At the DFT-PBEsol level, PdRh2Se4 in Fd-3m shows a density of states within about 0.4 eV of the Fermi level of 0.515 states/eV per atom, a shear modulus (Hill average) of 23.03 GPa, a Young's modulus (Hill average) of 64.81 GPa, an elastic constant C11 of 143.5 GPa, an elastic constant C12 of 102.4 GPa and an elastic constant C44 of 24.86 GPa.

According to DFT-HSE06, the (100) surface of Fe5Co3 in I4/mmm (9.9 Å film) (remark: doubtful) has a spin polarisation near the Fermi level of -11.41 %.

At the DFT-HSE06 level, a neutral Mo antisite on the Se site (site 3 of 4) in a sheet of WMo3Se4Te4 (72-atom simulation cell) (remark: doubtful) shows a theoretical widest gap near the Fermi level of 1.169 eV and a theoretical gap between filled and empty levels of 1.169 eV.

According to DFT-r2SCAN, substitutional Lu on the Ta site in rhombohedral Ba2BiTaO6 (1 out of 4) has a substitution energy of 2.5 eV.